Within r2SCAN+D3(BJ), a nanosheet of TaMoReS₆ (Cm) (2L) is found to have an energy of cleavage of 0.46 J/m². A nanosheet of WMoSe₂Te₂ (Cm) (3L) was studied in HSE06+D3, where its energy of cleavage equals 0.35 J/m². Within rVV10, a sheet of V2O5 (P21/c) (1 layer) is found to have an energy of cleavage of 0.37 J/m². Within rVV10, a nanosheet of InPbClI₂ (Cmcm) (2L) is found to have an energy of cleavage of 0.47 J/m².